DFT results

DD-PBE0 on HSE06 geometries gives the Zn_{Al}-Y_{Al} complex in sapphire (aluminum oxide) (charge 0, spin 1/2, about C1 symmetry, nucleus: O with 3 Al at 1.87 to 1.98 Å, with the most spin) a ¹⁷O isotropic hyperfine coupling constant of -56.6 MHz, a ¹⁷O dipolar hyperfine coupling T (A∥ = a_iso + 2T) of -115 MHz, a CQ(¹⁷O) of -12.1 MHz and a N↑ − N↓ in the atom's Voronoi cell of 0.721 electrons. r²SCAN on HSE06 geometries gives vanadium (V, which isn't a vacancy) on Zr's site in monoclinic ZrO2 (P21/c) (charge -1, spin 1, about C1 symmetry, nucleus: O with 1 V at 2.13 Å and 3 Zr at 2.13 to 2.24 Å, 2.13 Å from the atom with the most spin) (remark: in a test radical the isotropic part was over 25% off the all-electron value) a ¹⁷O isotropic hyperfine coupling constant of 0.53 MHz and a ¹⁷O dipolar hyperfine coupling T (A∥ = a_iso + 2T) of -1.37 MHz. PBEsol on HSE06 geometries predicts that the W_{Hf}-Sn_{Hf} complex in monoclinic hafnia (P21/c) (charge +1, spin 1/2, about C1 symmetry, nucleus: O with 1 W at 1.97 Å and 2 Hf at 2.10 to 2.17 Å, 1.97 Å from the atom with the most spin) has a ¹⁷O isotropic hyperfine coupling constant of 1.60 MHz, a ¹⁷O dipolar hyperfine coupling T (A∥ = a_iso + 2T) of -5.40 MHz, a CQ(¹⁷O) of -2.58 MHz and a N↑ − N↓ in the atom's Voronoi cell of 0.041 electrons.